DFT results

Ni2 Sc2 Te5 (space group Cm, no. 8) | r2SCAN+rVV10 | net magnetic moment: 0.00 μB/atom
Ag1 F5 O1 Te1 (space group C2/c, no. 15) | DFT-r2SCAN | net magnetic moment: 0.00 μB/atom
Ge2 Ru3 (space group P2_1, no. 4) | DFT-r2SCAN | net magnetic moment: 0.00 μB/atom
As1 Co1 V1 (space group Pnma, no. 62) | DFT-r2SCAN | net magnetic moment: 0.00 μB/atom
Mo3 N5 Si1 Sn1 (space group P2/m, no. 10) | r2SCAN+rVV10 | net magnetic moment: 0.00 μB/atom
La1 N2 Sc1 (space group C2/m, no. 12) | DFT-r2SCAN | net magnetic moment: 0.00 μB/atom
Cd1 Ni1 O2 (space group Fd-3m, no. 227) | r2SCAN+U | net magnetic moment: 0.00 μB/atom
Fe1 In6 Rh1 (space group Pmn2_1, no. 31) | DFT-PBEsol | net magnetic moment: 0.12 μB/atom
C1 Cu2 (space group R-3m, no. 166) | DFT-r2SCAN | net magnetic moment: 0.00 μB/atom
BaTiO (space group P-1) | DFT-r2SCAN (remark: the magnetic order is undecided) | net magnetic moment: 0.07 μB/atom
Cu2MnHfS4 (space group C2/c) | r2SCAN+rVV10 | net magnetic moment: 0.00 μB/atom
titanium sesquioxide (space group Immm, no. 71) | r2SCAN+U | net magnetic moment: 0.00 μB/atom